DFT results

According to r2SCAN meta-GGA, K2CaH3F (space group Immm) has a DOS effective mass m_d* of the conduction band of 1.7 m₀, a 300 K effective density of conduction-band states N_C of 5.5e+19 cm^-3, an energy difference between the first and second conduction bands of 1.28 eV, a m_h of 2.4 m₀, a valence-band density-of-states effective mass of 4.7 m₀ and an effective density of states in the valence band at 300 K of 2.5e+20 cm^-3.